Computed values

1. SiO$_2$ on (110)-oriented Si, Si atom (bonded to 3 Si at 2.35 to 2.42 Å; 2.1 Å from the defect's centre; 8.8 Å into the Si from the interface) at a Si vacancy (charge -2; 8.6 Å into the Si from the interface) in a stack: r2SCAN ΔSCF on HSE06 geometries (remark: atoms' shifts narrowly missed their lab check; one small model of the interface; the frozen core made Si's shifts 12% too large in test molecules) Si 2p chemical shift relative to the same atom in the absence of the defect -0.97 eV
2. SiO$_2$/4H-SiC (polar faces, model 3), Si atom (bonded to 2 O at 1.66 Å, 1 C at 1.89 Å and 1 Si at 2.50 Å; 1.4 Å from the defect's centre; 1.2 Å into the amorphous SiO2 from the interface at the C face (000-1) of 4H-SiC) at an O vacancy (charge 0; 1.7 Å into the amorphous SiO2 from the interface at the C face (000-1) of 4H-SiC) in a stack: HSE06 ΔSCF (remark: atoms' shifts narrowly missed their lab check; one small model of the interface; the frozen core made Si's shifts 12% too large in test molecules; includes this model's interface dipole) shift in the silicon 2p core-electron binding energy from its mean inside the pristine 4H-SiC 1.30 eV
3. nitrided SiO$_2$/Si$_{0.75}$Ge$_{0.25}$(110) (strained to Si), Si atom (bonded to 2 Si at 2.34 to 2.38 Å and 1 Ge at 2.40 Å; 0.0 Å from the defect's centre; 0.3 Å into the Si0.75Ge0.25 from the interface) at a Si dangling bond (backed by two Si and one Ge) (charge -1; 0.3 Å into the Si0.75Ge0.25 from the interface) in a stack: PBEsol ΔSCF on HSE06 geometries (remark: atoms' shifts narrowly missed their lab check; one small model of the interface; the frozen core made Si's shifts 12% too large in test molecules) Si 2p chemical shift relative to the same atom in the absence of the defect -1.22 eV, Si 2p core-level shift in the initial-state approximation, with respect to the same atom in the absence of the defect -0.97 eV, final-state contribution to the Si 2p core-level shift relative to the same atom without the defect -0.25 eV
4. HfO$_2$/SiO$_2$ on strained Si$_{0.75}$Ge$_{0.25}$(001) with the in-plane lattice constant of Si, Si atom (bonded to 1 O at 1.64 Å, 1 S at 2.03 Å and 2 Ge at 2.43 to 2.44 Å; bonded to the added S; at the Si0.75Ge0.25/SiO2 interface at the channel's lower face) at a Si dangling bond (backed by two Ge and one O) with added S (charge -1; 0.9 Å into the amorphous SiO2 from the Si0.75Ge0.25/SiO2 interface at the channel's lower face) in a stack: HSE06 ΔSCF (remark: atoms' shifts narrowly missed their lab check; one small model of the interface; the alloy is an ordered stand-in; the frozen core made Si's shifts 12% too large in test molecules) Si 2p chemical shift relative to the same atom in the absence of the defect -0.35 eV